Simulation summary

HP3-SiS$_2$; HSE06 hybrid DFT; calculated band gap E$_g$: 4.20 eV
monoclinic AgCuGeSe$_3$ (Cc); HSE06 hybrid DFT; calculated band gap E$_g$: 0.57 eV